F-substituted Cl:Si(100)-(2×1) (0.8 F/nm² replacing Cl, originally one Cl per dimer atom), recoil ejection of F from the surface, kick along the outward normal to the F atom, which has 1 F-Si bond to the surface and lies 0.44 Å below the highest atom, 1.18 nm² cell at 0 K / r²SCAN molecular dynamics (remark: this method missed its lab check on differences between elements' cohesive energies; from the kinematics of one elastic head-on hit from behind, so not a sputtering threshold) / lowest helium-ion bombardment energy capable of producing the threshold recoil 11.7 eV / lowest neon-ion bombardment energy capable of producing the threshold recoil 6.74 eV / lowest argon-ion bombardment energy capable of producing the threshold recoil 7.71 eV / lowest krypton-ion bombardment energy capable of producing the threshold recoil 11.2 eV / lowest xenon-ion bombardment energy capable of producing the threshold recoil 15.3 eV / electron energy at which the maximum energy transfer T_max equals the threshold recoil energy 55.4 keV